Formula & Space group & expt. & Method & Curie-Weiss temperature from linear response [K] \\
\hline
wurtzite cobalt(II) oxide & P6_3mc, no. 186 & CoO (MgO type, Fm-3m): Curie-Weiss temperature -330 K & r2SCAN linear response & -358 \\